| Formula | Space group | Functional | Result |
|---|---|---|---|
| Cd2ZnSeTe2 | C222 | PET-OMAD-S (machine-learned potential) | V/N 26.7 Å³/atom |
| TlMgBiBr6 | P312 | r²SCAN0 | calculated direct gap Eg,dir 4.856 eV |
| NiGaGe | P4/nmm | DFT (r2SCAN) | ρλ figure of merit for c-axis transport 16.71 10⁻¹⁶ Ω m² |
| SnZn4Te2Se3 | Cm | PET-OMAD-S (machine-learned potential) | bulk modulus 43 GPa |
| Th4N4BrCl3 | I4mm | DFT (r2SCAN) | formation enthalpy -2.40 eV atom⁻¹ |
| Pt7Te | Fm-3m | PET-MAD-S 1.6 (machine-learned potential) | formation enthalpy 0.03 eV atom⁻¹ |
| Ir4Ga3Al | P4/mmm | hybrid DFT (HSE06) | formation enthalpy -0.72 eV atom⁻¹ |
| Zn3InAlS6 | R3 | DFT (r2SCAN) | electron effective mass m* 0.26 mₑ |